According to PBE+D3(BJ), tetragonal germania (under biaxial strain of +1.5% in the (001) plane) has a total energy per atom referenced to zero strain of 4.176 meV atom⁻¹ and an average in-plane stress (tensile positive) of 4.427 GPa.
At the rSCAN level, HfSiC2 in P-4m2 (-1% biaxial strain in the (001) plane) shows a total energy per atom referenced to zero strain of 2.673 meV atom⁻¹ and an average in-plane stress (tensile positive) of -2.834 GPa.
At the DFT (PBEsol) level, rock-salt NaCl in Fm-3m (+1.5% biaxial strain in the (001) plane) shows a total energy per atom referenced to zero strain of 1.164 meV atom⁻¹ and an average in-plane stress (tensile positive) of 0.866 GPa.
According to DFT-LDA, cubic boron phosphide ([111] axis strained uniaxially by -1%) has a total energy per atom referenced to zero strain of 1.572 meV atom⁻¹ and a σ$_{uniaxial}$ (tensile > 0) of -4.320 GPa.
According to PET-OMAD-S (machine-learned potential), rhombohedral germanium telluride (under biaxial strain of +2% in the (0001) plane) has a total energy per atom referenced to zero strain of 4.644 meV atom⁻¹ and an average in-plane stress (tensile positive) of 1.396 GPa.
At the PET-OMat-S (machine-learned potential) level, tetragonal Na$_{2}$HgO$_{2}$ in I4/mmm, no. 139 (under biaxial strain of -3% in the (001) plane) shows a total energy per atom referenced to zero strain of 8.015 meV atom⁻¹ and an average in-plane stress (tensile positive) of -2.906 GPa.
At the GFN1-xTB (tight binding) level, wurtzite indium nitride in P6$_{3}$mc, no. 186 ([0001] axis strained uniaxially by -0.5%) shows a total energy per atom referenced to zero strain of 0.135 meV atom⁻¹ and a σ$_{uniaxial}$ (tensile > 0) of -0.509 GPa.
According to DFT (PBEsol), rock-salt NaBr in Fm-3m (+1% uniaxial strain along [001]) has a total energy per atom referenced to zero strain of 0.152 meV atom⁻¹ and a σ$_{uniaxial}$ (tensile > 0) of 0.415 GPa.
According to DFT (PBEsol), rhombohedral AlBNAs in R3m, no. 160 (uniaxial [0001] strain of -3%, laterally clamped) has a total energy per atom referenced to zero strain of 12.81 meV atom⁻¹ and a σ$_{uniaxial}$ (tensile > 0) of -11.31 GPa.
At the RPBE level, hexagonal lithium arsenide in P6$_{3}$/mmc, no. 194 ([0001] axis strained uniaxially by +2%) shows a total energy per atom referenced to zero strain of 1.720 meV atom⁻¹ and a σ$_{uniaxial}$ (tensile > 0) of 1.480 GPa.
At the DFT (PBEsol) level, rock-salt SrSe in Fm-3m (+1.5% biaxial strain in the (001) plane) shows a total energy per atom referenced to zero strain of 4.431 meV atom⁻¹ and an average in-plane stress (tensile positive) of 1.593 GPa.
At the PET-OMat-S (machine-learned potential) level, trigonal BeZn$_{2}$S$_{2}$Se in P3m1, no. 156 (under biaxial strain of -1.5% in the (0001) plane) shows a total energy per atom referenced to zero strain of 3.885 meV atom⁻¹ and an average in-plane stress (tensile positive) of -2.202 GPa.
According to PET-OMat-S (machine-learned potential), MgZnO2 in P3m1 (-2% biaxial strain in the (0001) plane) has a total energy per atom referenced to zero strain of 6.372 meV atom⁻¹ and an average in-plane stress (tensile positive) of -4.219 GPa.
At the RPBE+D3 level, stishovite (silica) in P4$_{2}$/mnm, no. 136 ([100] axis strained uniaxially by -1%) shows a total energy per atom referenced to zero strain of 0.843 meV atom⁻¹ and a σ$_{uniaxial}$ (tensile > 0) of -3.004 GPa.
At the BLYP level, trigonal AlB$_{2}$N$_{2}$P in P3m1, no. 156 ((0001) biaxial strain, ε$_{∥}$ = -3%, ε$_{⊥}$ = 0) shows a total energy per atom referenced to zero strain of 26.90 meV atom⁻¹ and an average in-plane stress (tensile positive) of -15.16 GPa.
At the GFN1-xTB (tight binding) level, B3 aluminum phosphide (under biaxial strain of +1.2% in the (001) plane) shows a total energy per atom referenced to zero strain of 1.891 meV atom⁻¹ and an average in-plane stress (tensile positive) of 1.130 GPa.
According to PET-OMat-S (machine-learned potential), fluorite-type strontium chloride ([111] axis strained uniaxially by -3%) has a total energy per atom referenced to zero strain of 2.181 meV atom⁻¹ and a σ$_{uniaxial}$ (tensile > 0) of -0.800 GPa.
At the PET-OMAD-S (machine-learned potential) level, trigonal ordered Ga$_{0.5}$Al$_{0.5}$N in P3m1, no. 156 (under biaxial strain of +3% in the (0001) plane) shows a total energy per atom referenced to zero strain of 25.04 meV atom⁻¹ and an average in-plane stress (tensile positive) of 11.56 GPa.
According to GFN1-xTB (tight binding), InAl2PAs2 in P3m1 (-2.25% uniaxial strain along [1-100], other dimensions held) has a total energy per atom referenced to zero strain of 2.753 meV atom⁻¹ and a σ$_{uniaxial}$ (tensile > 0) of -1.435 GPa.
At the PET-OMAD-S (machine-learned potential) level, Be2C in Fm-3m (-0.8% biaxial strain in the (001) plane) shows a total energy per atom referenced to zero strain of 1.525 meV atom⁻¹ and an average in-plane stress (tensile positive) of -4.650 GPa.
At the GFN1-xTB (tight binding) level, zinc-blende InP in F-43m (+3% uniaxial strain along [001], other dimensions held) shows a total energy per atom referenced to zero strain of 6.578 meV atom⁻¹ and a σ$_{uniaxial}$ (tensile > 0) of 2.597 GPa.
At the WC level, rhombohedral RbO$_{3}$Br in R3m, no. 160 (under biaxial strain of +1% in the (0001) plane) shows a total energy per atom referenced to zero strain of 0.431 meV atom⁻¹ and an average in-plane stress (tensile positive) of 0.407 GPa.
At the PET-OMAD-S (machine-learned potential) level, tetragonal ordered ZnS$_{0.5}$Se$_{0.5}$ in P-4m2, no. 115 (under biaxial strain of +1.5% in the (001) plane) shows a total energy per atom referenced to zero strain of 2.429 meV atom⁻¹ and an average in-plane stress (tensile positive) of 1.243 GPa.
According to MEAM (force field), wurtzite AlN in P63mc (-1% biaxial strain in the (0001) plane) has a total energy per atom referenced to zero strain of 2.386 meV atom⁻¹ and an average in-plane stress (tensile positive) of -3.731 GPa.